Calculated properties

Compound & Case & Theory & Remark & Result \\
\hline
reaction [Ga(H2O)6]³⁺ + C3H3NS ⇌ [Ga(C3H3NS)(H2O)5]³⁺ + H2O in aqueous solution & ligand, in any protonation state: thiazole & DLPNO-CCSD(T)/CBS//B3LYP-D4 plus ωB97M-V/SMD solvation with no outer waters & the same calculation in ωB97M-V/SMD missed its lab check; the method's mean absolute error on like measurements is 9.5 log units & log10 of the binding constant at 25 °C 2.2 \\
β-Si3N4 & interstitial iron atom, total spin moment of 3 μB in the -1 charge state and 2 μB in the -2 charge state, with a metastable structure in the -2 charge state & HISS & this method missed its lab check & transition level above valence band (-1/-2) 5.76 eV; transition level below conduction band (-1/-2) 0.86 eV \\
Ir(111) with a quarter monolayer of Cl & - & GGA-PBEsol & the added element's arrangement is assumed & work function 4.87 eV \\
Hf0.5Zr0.5O2 (monoclinic, P21/c) & in-plane cell vectors of the polar phase's (111) plane scaled by -1% biaxial strain, own orientation of lowest energy, one special quasi-random Hf16Zr16O64 cell & r²SCAN & not checked against measurements; the monoclinic phase is strongly distorted & shortest edge of the pseudocubic cell 5.070 Å; middle edge of the pseudocubic cell 5.180 Å; longest edge of the pseudocubic cell 5.394 Å \\
a-In–Ga–Zn–O with cation ratio In:Ga:Zn = 3:1:1 & Zn atom (bonded to 3 O; to 4 O without the defect; 3.50 Å from the defect) at an O vacancy holding one H (charge -1; as H on metal; the missing O was bonded to 2 In and 1 Zn; nearest metals Ga at 1.1 Å, Zn at 1.8 Å, Zn at 2.0 Å, In at 3.3 Å and Zn at 3.4 Å) & r²SCAN & such values missed their lab check; a learned potential made the glass; it may ionize in a larger cell; metals trap two of the electrons, and in HSE06 such forms are almost never as stable as charge +1 & quadrupole coupling C_Q of ⁶⁷Zn 49.4 MHz; field-gradient asymmetry η 0.59 \\
SiO2(101) (α-cristobalite) with a surface hydroxyl density of 4.9 nm⁻² in the form of single silanols & etch step (*NH)2(*O)SiF + CH3F(g) → (*NH)(*O)SiF2 + *NH(CH3) (CH3F breaking the Si-N back bond; NH in place of two of the site's O neighbours), surface unit cell of 1.63 nm² & ωB97M-V//r²SCAN+rVV10 & not checked against measurements & adsorption energy before reaction (negative if bound) -0.48 eV; reaction energy (from the separated reactants to the product) 0.10 eV; reaction energy (from the separated reactants to the product, at the best site found) -0.52 eV \\
monoclinic HfO2 & substitutional molybdenum impurity at the hafnium site, charge +1, spin 1/2, about C1 symmetry, nucleus: Hf with 7 O at 2.03 to 2.24 Å, 3.29 Å from the atom with the most spin & DD-PBE0 on HSE06 geometries & - & net spin on the atom (in its Voronoi cell) 0.001 electrons \\
the gas-phase reaction SiF4(OMe2) → SiF4 + Me2O & - & ωB97M-V//PBE0-D3(BJ) & not checked against measurements; a ligand is only loosely held & bond dissociation enthalpy at 298 K 21.6 kJ/mol; Gibbs energy of reaction at 298 K and 1 bar -16 kJ/mol; Gibbs energy of reaction at 500 K and 1 bar -44 kJ/mol; Gibbs energy of reaction at 700 K and 1 bar -72 kJ/mol \\
gas-phase dissociative attachment (e + C2H5I → H + CH2ICH2⁻, anion made up of weakly associated fragments) & parent molecule: iodoethane & B2GP-PLYP-D3(BJ)//ωB97X-D3(BJ) & not checked against measurements & thermochemical threshold energy at 0 K 0.74 eV \\
cleavage of hydrogen from surface-bound HN(CH3)2, with N(CH3)2 and H both staying adsorbed, on tetragonal WSi2(112) terminated by silicon & - & harmonic transition-state theory on rev-vdW-DF2 & this method missed its lab check on barriers & log10 of the forward rate constant in s⁻¹ (200 °C) 4.7; log10 of the forward rate constant in s⁻¹ (300 °C) 6.1; log10 of the forward rate constant in s⁻¹ (400 °C) 7.2; log10 of the backward rate constant in s⁻¹ (300 °C, per site at unit coverages) 0.3; log10 of the reaction probability per collision from the gas (300 °C) 0.0 \\
clean (0001) facet of Ru & trichloro(cyclopentadienyl)hafnium adsorbed on a full inhibitor layer of acetic acid (bound by AcOH → C2H3O2* + ½ H2; 7.6 per nm²), less one molecule per cell,, 10 Pa gas pressure, 1.57 nm² cell & transition-state theory on r²SCAN+rVV10 & not checked against measurements; with estimated vibrations & log10 of the equilibrium fractional coverage by the intact molecule, ignoring reactions (250 °C) -10.5 \\
bare Si(100), with buckled dimers (p(2×2)) versus dried amorphous SiO2, with strained, exposed Si and 1.4 free OH per nm² & initial uptake of GeH4 with no inhibitor, precursor partial pressure 10 Pa & transition-state theory on r²SCAN+rVV10 (no better than guessing on published processes) & this method missed its lab check on sticking probabilities; first steps on ideal surfaces, not a film's selectivity; one patch of a glass that a learned potential made; the limits are for a further step that takes 1 s or no time; the slab has a lower form; this approach missed its lab check on selectivity; uptake on bare Si may be too low & lower limit of log10 of the uptake rate on bare Si over that on dried SiO2 (400 °C) 4.0; lower limit of log10 of the uptake rate on bare Si over that on dried SiO2 (500 °C) 3.5; lower limit of log10 of the uptake rate on bare Si over that on dried SiO2 (600 °C) 2.9; upper limit of log10 of the uptake rate on bare Si over that on dried SiO2 (400 °C) 7.4; upper limit of log10 of the uptake rate on bare Si over that on dried SiO2 (500 °C) 7.2; upper limit of log10 of the uptake rate on bare Si over that on dried SiO2 (600 °C) 7.4 \\
the gas-phase dissociative ionization e⁻ + SbMe2(iPr) → SbMe(iPr) + CH3⁺ + 2 e⁻ & - & ωB97M-V//ωB97X-D3(BJ) & not checked against measurements & thermochemical threshold energy at 0 K 12.28 eV \\
dissociation of adsorbed CH3CHO into adsorbed CH3CO and H on Cu(111) & - & harmonic transition-state theory on r²SCAN+rVV10//rev-vdW-DF2 & the same calculation in rev-vdW-DF2 missed its lab check on barriers & log10 of the forward rate constant in s⁻¹ (200 °C) 6.4; log10 of the forward rate constant in s⁻¹ (300 °C) 7.4; log10 of the forward rate constant in s⁻¹ (400 °C) 8.1; log10 of the backward rate constant in s⁻¹ (300 °C, per site at unit coverages) 7.6; log10 of the reaction probability per collision from the gas (300 °C) -4.1 \\
amorphous In-Ga-Zn oxide (In:Ga:Zn = 10:1:1) & In atom (bonded to 6 O; 3.54 Å from the defect) at an O vacancy (charge +2; the missing O was bonded to 4 In; nearest metals In at 2.3 Å, In at 2.4 Å, In at 2.4 Å, In at 2.8 Å and In at 3.4 Å) & r²SCAN & not checked against measurements; a learned potential made the glass; without the cell's charged background, about 0.2 eV higher per unit of positive charge; with the core hole its sign may differ & initial-state In 1s binding-energy shift (relative to its element's mean in the defect-free film) 0.27 eV; initial-state In 1s binding-energy shift (relative to the same atom without the defect) 0.15 eV \\
Si-terminated (210) surface of TiSi (indexed with b < c < a) with a layer of adsorbed I atoms & 0.97 nm² surface supercell & rev-vdW-DF2 & not checked against measurements; lies above a mixture of thinner and denser layers in rev-vdW-DF2 & mean formation energy per adsorbate (2.1 per nm², against I2(g)) -1.61 eV \\
HCl adsorbate on a clean amorphous Al2O3 substrate & coverage 0.90 per nm², reacted: split into Cl (on Al) and H (on O), 1 Cl-H bond opened & RPBE-D3//r²SCAN+rVV10 & not checked against measurements; one small patch, and a learned potential made the glass; other products may be lower & reactive adsorption energy from the gas (negative if exothermic) -2.15 eV \\
the gas-phase dissociation WF5(NEtMe) → WF5 + NEtMe & - & PBE0-D3(BJ)//ωB97X-D3(BJ) & not checked against measurements & bond dissociation energy at 0 K 3.03 eV \\
the aqueous conversion of [Al(C2H3O2)3(H2O)3] (octahedral, singlet, ligand bound by 3 carboxyl O) to [Al(C2H3O2)3(H2O)2] (octahedral, singlet, ligand bound by 4 carboxyl O) & balanced by liquid water; ligand, in any protonation state: acetate & r²SCAN-D4/SMD//B3LYP-D4 with no outer waters & not checked against measurements & standard Gibbs energy change at 25 °C 10.3 kJ/mol \\
atomic N adsorbed on bare InP(110) & coverage 0.68 per nm² & HSE06-D3//r²SCAN+rVV10 & the same calculation in r2SCAN+rVV10 missed its lab check; a bond of the surface opens & adsorption energy (negative if bound) -3.13 eV; adsorption energy (against half a free N2 molecule) 1.77 eV \\
reaction CH3C* → CH3* + C* on Si-terminated HfSi(210) (axes b < c < a) & - & harmonic transition-state theory on RPBE//rev-vdW-DF2 & - & log10 of the forward rate constant in s⁻¹ (200 °C) -7.3; log10 of the forward rate constant in s⁻¹ (300 °C) -3.7; log10 of the forward rate constant in s⁻¹ (400 °C) -1.1 \\
Pca2₁ HfO2 with 18.8% Ce on the cation sites & 0 GPa, Hf26Ce6O64 quasirandom supercell, single configuration & GGA-PBEsol & not checked against measurements & Hill bulk modulus 214 GPa; Hill shear modulus 96 GPa \\
gas-phase reaction [ZnMe(NMe2)]2 → 2 ZnMe(NMe2) & - & ωB97M(2)//PBE0-D3(BJ) & not checked against measurements & dissociation enthalpy at 298 K 129.2 kJ/mol \\
a-In–Ga–Zn–O with cation ratio In:Ga:Zn = 3:1:2 & H atom (neighbours Zn at 1.68 Å (which has 3 O), Zn at 1.79 Å (4 O); nearest O at 2.58 and 2.59 Å) at interstitial H (charge 0; as H on metal; nearest metals Zn at 1.7 Å, Zn at 1.8 Å, Zn at 3.0 Å, In at 3.6 Å and In at 3.7 Å) & LAK on r²SCAN geometries & a learned potential made the glass; the structure isn't a minimum in HSE06; this form is never the stable one in HSE06 & isotropic ¹H hyperfine coupling 312 MHz; principal ¹H hyperfine value (smallest in size) 310 MHz; principal ¹H hyperfine value (middle in size) 312 MHz; principal ¹H hyperfine value (largest in size) 315 MHz \\